Formula  Space group  System  Method  Remark  γ_surf [J/m^2]
cubic Cs2CeCl6  No. 225  (1 1 1) facet, film thickness 18.3 Å  optB88-vdW  -  0.18
Co4Pt2Cu  R-3m  (11-20) surface, 6.5 Å film  r2SCAN meta-GGA  doubtful: it includes the strain energy of another functional's geometry  1.96